When the gas-phase reaction Hf(tBu)(NMe2)3 → Hf(NMe2)3 + tBu is calculated with PBE0-D3(BJ), the interatomic distance from hafnium to the carbon atom of the leaving ligand in the reactant is 2.266 Å, the Σ(Wiberg-Mayer bond orders) to the leaving ligand is 0.70, the relaxed bond stiffness (inverse compliance) of the bond being cleaved is 164 N/m, the atoms-in-molecules (AIM) charge on the leaving ligand in the reactant is -0.59 e and the electronic dissociation energy to frozen fragments is 321 kJ/mol. When the gas-phase reaction Hf(vinyl)(OMe)3 → Hf(OMe)3 + vinyl is calculated with PBE0-D3(BJ), the interatomic distance from hafnium to the carbon atom of the leaving ligand in the reactant is 2.218 Å, the Σ(Wiberg-Mayer bond orders) to the leaving ligand is 0.79, the relaxed bond stiffness (inverse compliance) of the bond being cleaved is 199 N/m, the atoms-in-molecules (AIM) charge on the leaving ligand in the reactant is -0.60 e and the electronic dissociation energy to frozen fragments is 393 kJ/mol. When the gas-phase reaction Hf(iBu)(NMe2)3 → Hf(NMe2)3 + iBu is calculated with PBE0-D3(BJ), the interatomic distance from hafnium to the carbon atom of the leaving ligand in the reactant is 2.247 Å, the Σ(Wiberg-Mayer bond orders) to the leaving ligand is 0.77, the relaxed bond stiffness (inverse compliance) of the bond being cleaved is 171 N/m, the atoms-in-molecules (AIM) charge on the leaving ligand in the reactant is -0.60 e and the electronic dissociation energy to frozen fragments is 362 kJ/mol.